{"compound": "ClMoSe", "space_group": "F4̄3m", "system": "H interstitial (Hᵢ)", "method": "the study of a defect in HSE06 (with r²SCAN+rVV10's lattice and size correction)", "donor ionisation energy EC − ED calculated with HSE06 [eV]": 0.75, "acceptor transition level of the defect above the valence band maximum (HSE06) [eV]": 0.92, "deepest defect level from the nearest band edge (HSE06) [eV]": 0.75, "formation energy of interstitial H⁺ at the valence band maximum (HSE06, relative to H₂ gas) [eV]": 1.36}
{"compound": "Ru₇Ta₆", "space_group": "P1̄", "method": "r2SCAN", "ΔHf [eV/atom]": -0.37}
{"compound": "rock-salt SrO", "space_group": "Fm-3m", "method": "HSE06", "magnetization M [Bohr magnetons per atom]": 0.00}
{"compound": "Bi₈Ni₄Pb₄Tl", "space_group": "P2₁", "system": "(100)-oriented surface, spin polarisation off", "method": "r2SCAN", "E_vac − EF [eV]": 3.72}
{"compound": "B₂Fe₂Rh", "space_group": "Cmmm", "method": "r2SCAN", "calculated density [g/cc]": 8.21, "atomization energy per atom [eV/atom]": 5.62, "density of states at the Fermi energy [per eV per atom]": 0.536}
{"compound": "Ga2Se5", "space_group": "C2", "method": "HSE06", "calculated bandgap [eV]": 2.09}
{"compound": "dimorphite (As4S3)", "space_group": "Pnma", "measured": "bulk modulus 17 GPa (dimorphite, static compression)", "method": "r2SCAN", "compression modulus [GPa]": 6}
{"compound": "AlO₄PrSr", "space_group": "I4mm", "method": "r2SCAN", "calculated density [g/cc]": 6.07}